The band of the Ru-C stretch of CH bonded to two C and Ru (one mode per cell) at the reacting site before the step O-Ru(C5H5)* + H2O + H2O → O-Ru(OH)* + CpH + H2O (earlier: RuCp2 binds at O-H and loses Cp as CpH) on OH-terminated α-cristobalite SiO2(101) with 4.9 single Si-OH groups per nm² (1.6 nm² cell) was studied in DFT-PBEsol (remark: not checked against measurements; less sure, as it couples to atoms that were held; rough, from few k-points), where its IR band intensity per simulation cell (sum over both field directions parallel to the surface) equals 2.9 km/mol.